We ran HSE06 on a neutral O interstitial (O_{i}) in orthorhombic ordered InAs0.5Sb0.5 in Pmc21 (32-atom cell, chemical potentials of the pure elements) (remark: doubtful: it includes the strain energy of another functional's geometry) and found that its defect formation energy is -0.8 eV.

We ran HSE06 on a neutral Sn vacancy (13-fold site) in AgSn5 in Fmmm (24-atom cell, Ag-rich) (remark: doubtful: it includes the strain energy of another functional's geometry) and found that its defect formation energy is 0.4 eV.

We ran HSE06 on a neutral Pt vacancy (V_{Pt}) (next to 12 Pt) in monoclinic Pt3Cu in C2/m (platinum-rich, 36 atoms/cell) (remark: doubtful: it includes the strain energy of another functional's geometry) and found that its defect formation energy is 0.6 eV.

We ran MACE-MPA-0 (machine-learned potential) on a neutral Ru-on-Al antisite defect (Ru_{Al}) (next to 2 Co, 4 Rh and 2 Ru) in tetragonal Ru2Rh3CoAl6 in I4/mmm (24-atom cell, chemical potentials of the pure elements) and found that its defect formation energy is 3.1 eV.

We ran PET-MAD-S 1.6 (machine-learned potential) on a neutral Pb vacancy (V_{Pb}) (site 1 of 2) in monoclinic Pb6S5Te in C2/m (36-atom cell, chemical potentials of the pure elements) and found that its defect formation energy is 1.5 eV.

We ran LDA on a neutral Sn vacancy (V_{Sn}) (site 2 of 2) in trigonal Sn4PtS10 in P-3m1 (45-atom cell, chemical potentials of the pure elements) (remark: doubtful: it includes the strain energy of another functional's geometry) and found that its defect formation energy is 3.4 eV.

When a neutral Ga interstitial in InGa3Al2N6 in C222 (24-atom cell, from the pure elements) is calculated with r2SCAN, the defect formation energy is 8.2 eV.

We ran HSE06 on a neutral Sn-on-Ag antisite defect (Sn_{Ag}) in cubic LaAg4Sn in F-43m (24-atom cell, chemical potentials of the pure elements) (remark: doubtful: it includes the strain energy of another functional's geometry) and found that its defect formation energy is 0.3 eV.

When a neutral Y vacancy (V_{Y}) in tetragonal SrCa2YPt in P4/mmm (30-atom cell, chemical potentials of the pure elements) is calculated with WC (remark: doubtful: it includes the strain energy of another functional's geometry), the defect formation energy is 1.8 eV.

We ran r2SCAN on a neutral Rh vacancy in BaCaRh2Ge2 in P4mm (24-atom cell, from the pure elements) and found that its defect formation energy is 2.2 eV.

When a neutral B-on-As antisite in AlB2P2As in Cmc21 (72-atom cell, from the pure elements) is calculated with PET-OMat-S (machine-learned potential), the defect formation energy is 1.6 eV.

We ran HSE06 on a neutral Si vacancy in Au5AgSi in P4/mmm (28-atom cell, from the pure elements) (remark: doubtful: it includes the strain energy of another functional's geometry) and found that its defect formation energy is 0.5 eV.